Formula, Space group, System, Theory, Remark, Result
tetragonal LaIrAl3, I4mm, -, MACE-MPA-0 (machine-learned potential), -, formation energy -0.7 eV/atom
C11b Cr2Al, -, "Mo-for-Cr substitution (MoCr), dopant: Mo, 5.56%", MS0, -, density of states within about 0.4 eV of the Fermi level 0.637 states/eV per atom
cubic FeAl, Pm-3m, "Hg-for-Al substitution (HgAl), dopant: Hg, 6.25%", DFT-r2SCAN, -, net spin moment of the cell 34 μB; largest spin moment on one atom 2.350 μB
monoclinic ScSb5Se3Te6, Cm, -, MACE-MPA-0+D3(BJ) (machine-learned potential), -, shear modulus (Hill average) 17.74 GPa; Young's modulus (Hill average) 44.70 GPa; Poisson's ratio (Hill average) 0.260
triclinic CuCo2As2O8, P-1, "Ge-for-As substitution (GeAs), 1 in every 8 substituted", HSEsol, -, calculated gap between filled and empty levels 0.997 eV; net spin moment of the cell 29 μB; largest spin moment on one atom 3.068 μB
tetragonal W3MoCu2Al10, P4/mmm, "neutral C interstitial defect (C(i)), supercell of 32 atoms", DFT-r2SCAN, -, largest shift of a host atom 0.132 Å
trigonal Sc2CuGa3, P3m1, -, r2SCAN+D3(BJ)-ATM, -, formation energy -0.7 eV/atom
orthorhombic TiSn2(010) slab, Fddd, t_film = 7.3 Å, DFT-HSE06, -, calculated band gap 0.0 eV
orthorhombic Nb4Co3Rh, Fmm2, -, HSE12s+SOC, -, calculated band gap 0.0 eV
tetragonal Y5Pd4Ga, P4/mmm, "neutral Ga monovacancy (VGa), 40-atom cell, μ_i = μ_i(pure element)", DFT-PBEsol, -, formation energy 1.6 eV
monoclinic InBiS2, C2/m, -, r2SCAN+SOC, doubtful: it includes the strain energy of another functional's geometry, formation energy -0.5 eV/atom
chalcopyrite CuAlS2, I-42d, "Se-for-Al substitution (SeAl), 1 in every 8 substituted", DFT-r2SCAN, -, lattice constant a 5.316 Å; lattice constant c 10.60 Å; mean distance from the doped site to its 4 nearest neighbours 2.584 Å; change in volume per atom 2.241 %